Q: What does r²SCAN + T-matrix and Boltzmann transport give for Pt substituting for Zn in rhombohedral GaInO4Zn (R3m) (ordered structure, charge state +2, 2 unpaired electrons, phonon-carrier scattering neglected, directionally averaged) (remark: this method missed its lab check on dopants that give free carriers; the defect's scattering is probably a little low; leaves out scattering by the defect's spin or reorientation; the real, disordered material conducts heat much less well)?
A: The critical defect density n_c for a 10% loss of lattice thermal conductivity (LTC) at 300 K is 8.4e+18 cm^-3 and the critical defect density n_c for a 50% loss of lattice thermal conductivity (LTC) at 300 K is 1.7e+20 cm^-3.

Task: estimate the PBEsol (partly with r²SCAN force constants) + T-matrix and Boltzmann transport result for P substituting for Al in wurtzite AlN (P63mc) (defect charge -2, with off-site relaxation of P, no phonon scattering by electrons or holes, mean over crystal directions) (remark: the same calculation in r2SCAN missed its lab check on dopants that give free carriers; the defect's scattering is probably a little low).
Answer: critical defect density n_c for a 10% loss of lattice thermal conductivity (LTC) at 300 K 1.9e+18 cm^-3 and critical defect density n_c for a 50% loss of lattice thermal conductivity (LTC) at 300 K 2.7e+19 cm^-3